Computed values

- TiN on 2.1 nm HfO2 and 0.5 nm SiO2, oxygen plane with 1 N, contact plane with 4 Hf, second plane with 2 vacant: VASP (PBE) threshold gate voltage -0.219 V, log₁₀ of the gate current density Jg -1.80 A/cm², channel charge per unit area 17.0 10¹²/cm², EWF 3.98 eV
- TiC electrode on a bilayer dielectric of 1.8-nm-thick HfO2 and 0.7-nm-thick SiO2 with 3 nitrogen atom(s) in the oxygen plane: our DFT code (PBE) threshold gate voltage -0.197 V, EWF 4.01 eV, work of separation W_sep 6.82 J m⁻²